Simulation summary

Q: What does r2SCAN+U+rVV10 give for ZnFeOCl3 (P21)?
A: The calculated band gap is 2.8 eV.

Task: estimate the HSE result for AlSeI (P21/m).
Answer: calculated band gap 2.5 eV

Q: What does r²SCAN give for AcCdInO4 (P21/c)?
A: The calculated band gap is 1.9 eV.

Experiment gives BiCuS2 (Pnma) a band gap of 1.65 eV.
Q: What does HSE give for emplectite BiCuS2?
A: The calculated band gap is 1.3 eV.

Task: estimate the HSE result for Na2CrO4 (Fd-3m).
Answer: calculated band gap 4.2 eV

Task: estimate the HSE result for Li2CuTaSe4 (P-42m).
Answer: calculated band gap 2.9 eV

Task: estimate the HSE result for Cs2HgPdF6 (I4/mmm).
Answer: calculated band gap 2.8 eV

Q: What does HSE give for Ca2SbSeI5 (C2/m)?
A: The calculated band gap is 2.0 eV.

Task: estimate the r²SCAN result for Y2OsC2 (Pnma).
Answer: calculated band gap 0.0 eV

Q: What does HSE give for TlYSe2 (R-3m)?
A: The calculated band gap is 1.8 eV.

Task: estimate the r²SCAN result for RbInCrF4 (Cm).
Answer: calculated band gap 1.7 eV

Q: What does r2SCAN+rVV10 give for BaO·2H2O (P4mm)?
A: The calculated band gap is 4.8 eV.